Computed values

With ωB97X-D3(BJ), we obtain for the product complex of the gas-phase silylation MoO2(acac)2 + Si2H6 → MoO2(SiH3)(acac) + SiH3OC(CH3)(CHC(CH3)(O)) (singlet; acac: acetylacetonate) a Mo-O distance (bond that the reaction breaks) of 4.51 Å, a Mo-O Mayer bond order (bond that the reaction breaks) of 0.00, a Si-Si distance (bond that the reaction breaks) of 7.30 Å, a Si-Si Mayer bond order (bond that the reaction breaks) of 0.00, a Mo-Si distance (bond that the reaction forms) of 2.55 Å and a Mo-Si Mayer bond order (bond that the reaction forms) of 0.94.
With ωB97M-V//ωB97X-D3(BJ), we obtain for the gas-phase dissociative ionization e⁻ + Zn(SiH3)2 → Zn(SiH3) + SiH3⁺ + 2 e⁻ (remark: not checked against measurements) a thermochemical threshold energy at 0 K of 10.86 eV.